Within PET-MAD-S 1.6 (machine-learned potential), ordered Sc0.5Al0.5N (P3m1) is found to have an atomic volume of 9.8 A^3/atom.